Computed values

When the (010) surface of BaVSn2F8 (space group P-1) (11.0 Å film) is calculated with HSE06 hybrid DFT, the maximum spin magnetic moment on a single atom is 2.366 μB. We ran r2SCAN meta-GGA on NaBH3 (space group P-1) and found that its electron band mass is 0.65 m₀. We ran vdW-DF3-opt1 on a TlInF3(110) slab (space group C2/m) (t_film = 8.4 Å) (remark: doubtful: it includes the strain energy of another functional's geometry) and found that its surface energy is 0.3 J m⁻². When a CoNiCu2(11-20) slab (space group R-3m) (t_film = 6.2 Å) is calculated with EAM (force field), the surface energy is 1.9 J m⁻². We ran r2SCAN+rVV10 on PbSnS2 (space group P3m1) and found that its D(E) averaged from about 0.4 eV below to about 0.4 eV above E_F is 0.034 states/eV per atom. When RhBiS (space group P2_13) is calculated with SCAN+rVV10, the onset of the high-absorption region (α ≥ 10/μm) is 1.225 eV, the reflectivity at 589 nm is 51.60 %, the index of refraction at 589 nm is 4.065, the k (589 nm) is 2.818, the index of refraction at 193 nm is 1.219 and the k (193 nm) is 1.749. When Hf2Zr2N3 (space group C2/m) is calculated with HSE12s+SOC, the D(E) averaged from about 0.2 eV below to about 0.2 eV above E_F is 0.333 states/eV per atom. We ran PBE0 on Nb incorporated on the Zr sublattice in Rb2ZrCl2I4 (space group C2/m) (substituted fraction x = 1/4) and found that its theoretical largest gap near E_F is 2.636 eV, its theoretical energy separation between the highest filled and lowest empty states is 2.636 eV, its net spin magnetic moment per cell is 1 μB and its maximum spin magnetic moment on a single atom is 0.705 μB. We ran RS-DDH on a neutral P-on-As antisite defect (site 2 of 5) in In4Al4P3As5 (space group Cm) (32-atom supercell) and found that its theoretical largest gap near E_F is 1.472 eV and its theoretical energy separation between the highest filled and lowest empty states is 1.472 eV. We ran PET-OMAD-S (machine-learned potential) on BaMg6Ag2Au2 (space group Amm2) and found that its bulk modulus K is 52 GPa. We ran HSE06 hybrid DFT on Y12Pb2As7Sb7 (space group P-1) (near configuration) (remark: doubtful: it includes the strain energy of another functional's geometry) and found that its defect–defect interaction energy (negative if attractive) is 0.003 eV. We ran optPBE-vdW on Ti incorporated on the In sublattice in wurtzite InP (substituted fraction x = 1/24) (remark: doubtful: the moment doesn't fit the electron count, so bands are partly filled on this k-mesh) and found that its net spin magnetic moment per cell is 0.750 μB and its maximum spin magnetic moment on a single atom is 0.563 μB. We ran HSE06 hybrid DFT on the (110) surface of Zr5Fe4Rh (space group P4/mmm) (8.9 Å film) and found that its total magnetic moment per atom is 0.6 μB/atom. We ran PET-OMAD-S (machine-learned potential) on a sheet of Nb2MoSe6 (space group C2/m) (1 layer) (remark: doubtful: it includes the strain energy of another functional's geometry) and found that its formation enthalpy is -0.8 eV/atom. We ran DFT-LDA on a K2HgCl4(001) slab (space group C2/m) (t_film = 13.8 Å) and found that its conduction band minimum below the vacuum level is 3.4 eV. When a Ca3MgAg2(101) slab (space group P4/mmm) (t_film = 10.4 Å) is calculated with HSE06 hybrid DFT, the D(E) averaged from about 0.2 eV below to about 0.2 eV above E_F is 0.590 states/eV per atom.